{"formula": "RuPt4NiGe4", "sg": "Amm2, No. 38", "case": "neutral vacant germanium site (next to 2 Ni, 4 Pt and 2 Ru), 30-atom cell", "xc": "HSE06 hybrid DFT", "density of states within about 0.4 eV of the Fermi level [states/eV per atom]": 0.310}
{"formula": "Hf3NiSi3", "sg": "C2/m, No. 12", "case": "germanium replacing silicon (next to 7 Hf, 1 Ni and 1 Si), 1 in 18", "xc": "SCAN+rVV10", "density of states within about 0.4 eV of the Fermi level [states/eV per atom]": 0.417}
{"formula": "Sc3Pd4Ag", "sg": "R-3m", "xc": "r2SCAN meta-GGA", "density of states within about 0.4 eV of the Fermi level [states/eV per atom]": 0.566}
{"formula": "Ba5Rh2Au", "sg": "Fmmm, No. 69", "case": "neutral vacant rhodium site (site 2 of 2), 32-atom cell", "xc": "r2SCAN+SOC", "density of states within about 0.4 eV of the Fermi level [states/eV per atom]": 0.666}
{"formula": "Nb2AlC MAX phase", "sg": "P63/mmc", "xc": "HSE12s", "density of states within about 0.4 eV of the Fermi level [states/eV per atom]": 0.295}
{"formula": "HfZrTi3N5", "sg": "I4mm, No. 107", "case": "carbon replacing nitrogen (next to 1 Hf, 4 Ti and 1 Zr), 10% C", "xc": "r2SCAN meta-GGA", "density of states within about 0.4 eV of the Fermi level [states/eV per atom]": 0.386}
{"formula": "BaMg5Ni2", "sg": "C2/m", "xc": "DFT (PBEsol)", "density of states within about 0.4 eV of the Fermi level [states/eV per atom]": 0.596}
{"formula": "RuCo2Ni2Al5", "sg": "Cm", "xc": "HSE06 hybrid DFT", "density of states within about 0.4 eV of the Fermi level [states/eV per atom]": 0.174, "spin polarisation near the Fermi level [%]": -0.27, "largest spin moment on one atom [μB]": 1.511}
{"formula": "Rh4Cu2Ag3", "sg": "Immm", "xc": "SOGGA", "density of states within about 0.4 eV of the Fermi level [states/eV per atom]": 1.233}
{"formula": "Ba2NiGe", "sg": "R3m, No. 160", "xc": "r2SCAN meta-GGA", "density of states within about 0.4 eV of the Fermi level [states/eV per atom]": 0.845}
{"formula": "TaMo3S7Se", "sg": "P3m1, No. 156", "case": "neutral antisite selenium on the sulfur sublattice (site 3 of 7), 48-atom cell", "xc": "rVV10", "density of states within about 0.4 eV of the Fermi level [states/eV per atom]": 0.202}
{"formula": "Ag2Al", "sg": "Cm, No. 8", "case": "neutral vacant silver site (site 1 of 4), 36-atom cell", "xc": "r2SCAN+SOC", "density of states within about 0.4 eV of the Fermi level [states/eV per atom]": 0.268}
{"formula": "CuAl6", "sg": "I4/mmm", "xc": "SOGGA11", "density of states within about 0.4 eV of the Fermi level [states/eV per atom]": 0.357}
{"formula": "La6AsP2Te3", "sg": "P-1, No. 2", "case": "selenium replacing phosphorus, 1 in 8", "xc": "HSE03", "density of states within about 0.4 eV of the Fermi level [states/eV per atom]": 0.367}
{"formula": "Mg15PbGe8", "sg": "I-4m2", "xc": "HSE06 hybrid DFT", "density of states within about 0.4 eV of the Fermi level [states/eV per atom]": 0.210}
{"formula": "Ta3Mo", "sg": "Immm", "case": "neutral Ta vacancy (site 1 of 2), 36-atom cell", "xc": "HSE06 hybrid DFT", "density of states within about 0.4 eV of the Fermi level [states/eV per atom]": 0.821}
{"formula": "Y3InO", "sg": "P6_3/mmc, No. 194", "xc": "HSE06 hybrid DFT", "density of states within about 0.4 eV of the Fermi level [states/eV per atom]": 0.745}
{"formula": "Ag5Cu3", "sg": "Pmm2", "xc": "HSE06 hybrid DFT", "density of states within about 0.4 eV of the Fermi level [states/eV per atom]": 0.239}
{"formula": "Ca3NTe", "sg": "R-3m, No. 166", "xc": "vdW-DF-C09", "density of states within about 0.4 eV of the Fermi level [states/eV per atom]": 0.437}
{"formula": "Co2Ag2Cu3", "sg": "Cm, No. 8", "case": "lead replacing silver (next to 4 Ag, 5 Co and 3 Cu), 1 in 10", "xc": "BLYP", "density of states within about 0.4 eV of the Fermi level [states/eV per atom]": 0.709, "spin polarisation near the Fermi level [%]": -56.12, "net spin moment of the cell [μB]": 14.8, "largest spin moment on one atom [μB]": 1.552}
{"formula": "ScMnPd6", "sg": "P4/mmm, No. 123", "case": "titanium replacing manganese, 1 in 4", "xc": "SOGGA", "density of states within about 0.4 eV of the Fermi level [states/eV per atom]": 0.792, "spin polarisation near the Fermi level [%]": 5.49, "net spin moment of the cell [μB]": 12.61, "largest spin moment on one atom [μB]": 3.908}
{"formula": "Ge2SbSe3", "sg": "P-1, No. 2", "case": "aluminum replacing germanium (3-fold site), 1 in 12", "xc": "r2SCAN+rVV10", "density of states within about 0.4 eV of the Fermi level [states/eV per atom]": 0.214}
{"formula": "U4N4I3Cl", "sg": "I4mm", "xc": "DFT (PBEsol)", "remark": "doubtful", "density of states within about 0.4 eV of the Fermi level [states/eV per atom]": 1.450, "spin polarisation near the Fermi level [%]": 93.23}
{"formula": "PtAgCu6", "sg": "P4/mmm, No. 123", "xc": "r2SCAN meta-GGA", "density of states within about 0.4 eV of the Fermi level [states/eV per atom]": 0.267}